[HSE06+BSE] Kr (space group P6_3/mmc): exciton binding energy (lowest direct state) = 2.016 eV, excitation energy of the lowest-lying bright excitonic state = 6.629 eV, refractive index at 589 nm including excitonic effects = 1.450 [experiment: Kr (fcc, Fm-3m): exciton binding energy 1.53 eV (Wannier series Rydberg, fitted for n >= 2); Kr (solid, Fm-3m): refractive index 1.367 (at 589 nm, 67 K)]
[SOGGA] AlTi2 (space group P-62m): average volume per atom = 16.2 Å3/atom
[DFT (PBEsol)] Sc2C (space group I41/amd) (remark: doubtful): ab-plane electron-phonon resistivity at 300 K = 60.13 micro-ohm cm, c-axis electron-phonon resistivity at 300 K = 75.73 micro-ohm cm, electron-phonon coupling strength λ = 0.190, mean free path of electrons at 300 K = 3.980 nm
[B3PW91] ZnLiRbSe2 (space group I-4m2): calculated band gap Eg = 3.26 eV
[DFT (PBEsol)] Pb3ZnS3Se (space group R3m): average volume per atom = 23.6 Å3/atom
[r2SCAN meta-GGA] ZnHOF (space group Cm): max. Γ phonon freq. (computed cell) = 3468 cm-1
[r2SCAN meta-GGA] ordered Hf0.5Zr0.5O2 (space group I-4m2), +1.5% (001) biaxial strain: minimum optical phonon frequency ω_min at the Γ point (imaginary modes negative) = 131.5 cm-1, direction-averaged lattice contribution to the thermal conductivity at 300 K = 16.68 W/m·K, κL perpendicular to c at 300 K = 20.49 W/m·K, κph ∥ c at 300 K = 9.068 W/m·K, directionally averaged lattice thermal conductivity at 300 K without isotope scattering = 16.82 W/m·K
[rMS-RPBEl] Zn3In2Ca (space group P4/mmm) (remark: doubtful): DOS near EF (about ±0.4 eV) = 0.356 states/eV per atom
[HSE06 hybrid DFT] CrMgBr6 (space group R-3) (remark: without LO-TO splitting): highest phonon wavenumber at q = 0 (without LO–TO splitting) = 244 cm-1
[GFN1-xTB (tight binding)] GeBi4Te7 (space group P-3m1): minimum optical phonon frequency ω_min at the Γ point (imaginary modes negative) = -155.1 cm-1
[DFT (PBEsol)] MgHg2Zn5Se8 (space group P3m1): average volume per atom = 24.3 Å3/atom
[DFT (PBEsol)] Cs3Fr3H2F4 (space group C2/m): bulk modulus K = 18 GPa
[DFT-LDA] Cu7Co (space group Fmmm): DOS near EF (about ±0.4 eV) = 0.645 states/eV per atom, maximum site-projected spin moment = 1.249 μ_B
[DFT (PBEsol)] GaW2C (space group R3m): bulk modulus K = 214 GPa
[DFT-LDA] SrNiSi (space group P4/nmm): heat of formation = -0.56 eV/atom
[r2SCAN+rVV10] SiPtO4 (space group I4_1md): average volume per atom = 9.3 Å3/atom
[DFT (PBEsol)] K3F2Br (space group Immm), [100] axis strained uniaxially by +3% (remark: without LO-TO splitting): highest phonon wavenumber at q = 0 (without LO–TO splitting) = 223 cm-1
[r2SCAN meta-GGA] CoB (space group P-6m2), lattice fixed to that of RuB: net spin moment = 0.51 μ_B/atom
[TM] Nb4C3N (space group Cmmm): average volume per atom = 11.0 Å3/atom
[DFT (PBEsol)] SnPd2Li (space group Fm-3m): calculated band gap Eg = 0.00 eV
[r2SCAN meta-GGA] InZrSc (space group Cmcm): unit-cell parameter a = 5.037 Å, unit-cell parameter b = 8.728 Å, c-axis length = 6.152 Å, density = 6.165 g/cm3, mean nearest-neighbour (NN) spacing = 2.964 Å, mean nearest-neighbour (NN) distance of zirconium for a coordination number of 14 = 3.260 Å
[DFT (PBEsol)] In2Cu3ScO6 (space group P-3m1): calculated Eg^dir = 0.853 eV
[r2SCAN meta-GGA] GaW (space group Cmcm): DOS near EF (about ±0.2 eV) = 0.586 states/eV per atom, average Fermi velocity = 4.973 10⁵ m/s
[r2SCAN+D3(BJ)] alpha-Bi2SeO5 (space group Aem2), [001] axis strained uniaxially by +0.8%: strain-induced change in total energy = 0.282 meV atom⁻¹, σ_uniaxial (tensile > 0) = 0.714 GPa
[WC] Au2Ca2BiSb (space group P-4m2): average volume per atom = 25.9 Å3/atom
[HSE06+D3(BJ)] AsN2F5 (space group Immm): calculated band gap Eg = 6.94 eV
[DFT (PBEsol)] YAuCuSi2 (space group I-4m2) (remark: without LO-TO splitting): highest phonon wavenumber at q = 0 (without LO–TO splitting) = 478 cm-1
[HSE06 hybrid DFT] GaAgSeTe (space group Cc): average volume per atom = 27.9 Å3/atom
[DFT (PBEsol)] chalcopyrite CuGaTe2 (space group I-42d), +3% uniaxial strain along [110] (remark: without LO-TO splitting): highest phonon wavenumber at q = 0 (without LO–TO splitting) = 204 cm-1
[DFT (PBEsol)] Cu2SrO3 (space group Pmmn), [001] axis strained uniaxially by -1%: longest Sr–X distance (X = first-shell neighbor) = 2.612 Å, mean transverse strain ε_trans = 0.089 %
[r2SCAN meta-GGA] KMg4SbBi2 (space group P4/mmm), +2.4% uniaxial strain along [001]: minimum optical phonon frequency ω_min at the Γ point (imaginary modes negative) = 41.97 cm-1
[PET-OMAD-S+D3(BJ) (machine-learned potential)] ordered Ba0.75Ca0.25S (space group P4/mmm): VRH shear modulus G = 27.32 GPa, Young's modulus (Voigt–Reuss–Hill average) = 69.59 GPa, C11 = 85.35 GPa, C12 = 52.63 GPa, C13 = 15.33 GPa, C33 = 124.0 GPa